Calculated properties

GaO in Immm by r2SCAN -> calculated Eg 2.33 eV
Ba3SrHf2S8 in #5 by HISS -> calculated direct gap Eg,dir 4.371 eV, hole conductivity effective mass (directional harmonic mean) 1.565 m₀